Simulation summary

amorphous SiO2 film surface with an areal OH density of 4.1/nm², reaction WF6 → WF5* + F* at a full inhibitor layer of bis(dimethylamino)dimethylsilane (bound by SiMe2(NMe2)2 + H* → SiC4H12N* + C2H7N; 2.1 per nm²), less one molecule per cell,, 1.45 nm² supercell
functional: r2SCAN+rVV10
remark: one patch of a glass that a learned potential made; the reference layer relaxed to a lower form; the slab has a lower form
Bader charge of the reacting Si atom at the transition state: 3.34 e
Bader charge of the reacting O atom at the transition state: -1.16 e
Bader charge of the reacting W atom at the transition state: 3.44 e
Bader charge of the reacting F atom at the transition state: -0.83 e

a-Si3N4 with 4.3 NH2/nm² and 4.3 NH/nm², reaction MoOF4 → MoOF3* + F*, 1.16 nm² supercell
functional: r2SCAN+rVV10
remark: one patch of a glass that a learned potential made; the slab has a lower form
Bader charge of the reacting Si atom at the transition state: 3.19 e
Bader charge of the reacting N atom at the transition state: -1.71 e
Bader charge of the reacting Mo atom at the transition state: 2.91 e
Bader charge of the reacting F atom at the transition state: -0.84 e